Computed values

Within PBEsol, a neutral Ni-on-In antisite in LiZrNiIn (F-43m) (32-atom cell, from the pure elements) (remark: doubtful) is found to have an energy of formation of 2.6 eV.
A neutral W monovacancy (VW) (next to 3 S and 3 Se) in a sheet of W$_{2}$SnS$_{4}$Se$_{2}$ (27-atom host supercell, chemical potentials taken from the elemental phases) was studied in LAK (remark: doubtful: it includes the strain energy of another functional's geometry), where its energy of formation equals 4.5 eV.
A neutral Y self-interstitial (Y$_{i}$) in Ca$_{4}$Y$_{3}$ScTe$_{8}$ (R$\bar{3}$m, No. 166) (32-atom host supercell, chemical potentials taken from the elemental phases) was studied in HSE06 (remark: doubtful: it includes the strain energy of another functional's geometry), where its energy of formation equals 2.8 eV.
Within r²SCAN, a neutral Ag monovacancy (VAg) in Sc$_{4}$Pt$_{2}$PdAg (R$\bar{3}$m, No. 166) (32-atom host supercell, chemical potentials taken from the elemental phases) is found to have an energy of formation of 0.4 eV.
A neutral Te-on-Sb antisite (TeSb) in rhombohedral GST-427 (52-atom host supercell, chemical potentials taken from the elemental phases) was studied in r2SCAN+rVV10, where its energy of formation equals 1.1 eV.
A neutral La-on-Sb antisite in Na2LaSbTe4 (P2/m) (32-atom cell, from the pure elements) was studied in HSE06 (remark: doubtful: it includes the strain energy of another functional's geometry), where its energy of formation equals -4.6 eV.
Within r²SCAN, a neutral Pd monovacancy (VPd) (next to 6 Au, 3 In and 3 Pd) in Pd$_{4}$Au$_{3}$In$_{2}$ (C2/m, No. 12) (36-atom host supercell, chemical potentials taken from the elemental phases) is found to have an energy of formation of 1.0 eV.
A neutral Cd vacancy (next to 4 Se) in Cd2HgSeTe2 (P3m1) (36-atom cell, from the pure elements) was studied in HSE06 (remark: doubtful: it includes the strain energy of another functional's geometry), where its energy of formation equals 4.0 eV.
A neutral W-on-Ta antisite (WTa) in ordered TaW$_{0.5}$Mo$_{0.5}$ (Fm$\bar{3}$m, No. 225) (32-atom host supercell, chemical potentials taken from the elemental phases) was studied in PBEsol, where its energy of formation equals 0.0 eV.
Within r2SCAN+D3(BJ), a neutral Si monovacancy (v$_{Si}$) in V$_{4}$C$_{2}$Si (Cmcm, No. 63) (42-atom host supercell, chemical potentials taken from the elemental phases) (remark: doubtful: it includes the strain energy of another functional's geometry) is found to have an energy of formation of 2.4 eV.
A neutral Ba monovacancy (VBa) in LiBaOH (P4/nmm, No. 129) (32-atom host supercell, chemical potentials taken from the elemental phases) was studied in r²SCAN, where its energy of formation equals 7.4 eV.
Within r²SCAN, a neutral Zn vacancy (site 1 of 6) in CdZn6Te7 (R3m) (42-atom cell, from the pure elements) is found to have an energy of formation of 2.6 eV.